YBi2ReO8 (P-1, triclinic) was studied in r2SCAN, where its mass per unit volume equals 7.66 g cm⁻³, its formation energy with respect to competing phases equals 8 meV atom⁻¹ and its cohesive energy (E_coh) equals 5.31 eV/atom.
Within r2SCAN, ErNi2B2 (C2/c, monoclinic) is found to have a mass per unit volume of 8.65 g cm⁻³, a formation energy with respect to competing phases of -18 meV atom⁻¹ and a DOS at EF of 0.46 per eV per atom.
Zr5SiSb3 (P63/mcm, hexagonal) (spin-unpolarized) was studied in r2SCAN, where its mass per unit volume equals 7.47 g cm⁻³, its cohesive energy (E_coh) equals 5.42 eV/atom and its DOS at EF equals 0.42 per eV per atom.
Within PBE, BaAuSi (P63/mmc, hexagonal) is found to have a mass per unit volume of 7.30 g cm⁻³, a formation energy with respect to competing phases of 43 meV atom⁻¹, a cohesive energy (E_coh) of 3.76 eV/atom and a DOS at EF of 0.75 per eV per atom.